First-principles data

According to EAM (force field), the (110) surface plane of Ta (space group Im$\bar{3}$m) (20.9 Å thick film) has a specific surface energy of 1.76 J m-2. In experiments on Ta (Im-3m), the mean surface energy is 2.5 J/m² (solid-vapor, at the melting point).
At the GGA-PBE level, the (11-20) surface of In3Al2P5 (space group R3m) (8.2 Å film) shows a specific surface energy of 0.62 J m-2.
At the r2SCAN+SOC level, the (0001) surface plane of quartz-type GeO$_{2}$ (5.7 Å thick film) (remark: doubtful: it includes the strain energy of another functional's geometry) shows a specific surface energy of 1.92 J m-2.
According to MACE-MPA-0 (machine-learned potential), the (100) surface plane of Na$_{4}$PdPtAs$_{4}$ (space group C2/m) (6.8 Å thick film) has a specific surface energy of 0.27 J m-2.